Computed values

We ran transition-state theory on optB88-vdW//r2SCAN+rVV10 on the reaction O-H* + Mo(NMe2)4 → O-Mo(NMe2)3* + HNMe2 (Mo(NMe2)4 = tetrakis(dimethylamido)molybdenum) on m-ZrO2(-111) hydroxylated with 4.5 bridging OH nm⁻² (10 Pa gas pressure, 1.33 nm² cell) (remark: r2SCAN+rVV10 missed its lab check on sticking probabilities; a lower path may exist; includes a rearrangement of the surface; its electronic state is in doubt) and found that its log10 of the net rate per site in s⁻¹, ignoring competing reactions (150 °C) is 3.5, its log10 of the net rate per site in s⁻¹, ignoring competing reactions (250 °C) is 1.8, its log10 of the net rate per site in s⁻¹, ignoring competing reactions (350 °C) is 0.6 and its log10 of the net rate per site in s⁻¹, ignoring competing reactions (450 °C) is -0.3.